compound	symmetry	case	theory	mean outward relaxation of the nearest neighbours around the defect [Å]	largest displacement of a host atom [Å]
GeO$_{8}$SnZn$_{4}$	C2/m	neutral Ge$_\text{Zn}$ defect (4-fold site), 28-atom cell	HSE06 hybrid DFT	0.051	0.122